First-principles data

Calculations on Ta2Ru4ZnSn(01-15) surface (#166) with r2SCAN yield a workfunction of 4.36 eV. With r2SCAN, we obtain for AgPtAl2O4 (#10) a mean interband contribution to Im ε between 800 and 2500 nm of 10.3, a volume-normalized absorption cross-section of a small spherical particle in water, averaged over λ = 700–1350 nm of 6.4 μm² per μm³ and a volume-normalized absorption cross-section of a small spherical particle in water, averaged over λ = 400–700 nm of 15.7 μm² per μm³. With r2SCAN, we obtain for rhombohedral nickel carbide(11-23) surface (no spin) a workfunction of 5.09 eV. With Meep, on r²SCAN, we obtain for LaNiP (#194) a wire-grid polarizer extinction ratio at 248 nm of 30.7 dB and a wire grid polarizer transmission (248 nm) of 45 %.